First-principles data

| formula | space group | functional | electron density-of-states effective mass [m₀] | effective density of states for electrons at room temperature [per cm³] | energy of the next conduction band above the lowest one [eV] | effective mass of a hole (m*_h) [m₀] | valence-band density-of-states effective mass [m₀] | effective density of states at the valence band edge at room temperature [per cm³] |
|---|---|---|---|---|---|---|---|---|
| BrCdO4Tc | C2/m | r2SCAN | 5.7 | 3.4e+20 | 0.06 | 3.6 | 5.5 | 3.2e+20 |
| CaMgSi | F-43m | r2SCAN | 0.96 | 2.4e+19 | 1.55 | 1.3 | 8.3 | 6e+20 |
| Fr3H5Pt | P4/mbm | r2SCAN+rVV10 | 1.3 | 3.8e+19 | 0.00 | 0.61 | 0.59 | 1.1e+19 |
| indium(III) bromide | R-3 | r2SCAN+rVV10 | 0.41 | 6.5e+18 | 0.55 | 3.0 | 10 | 8.3e+20 |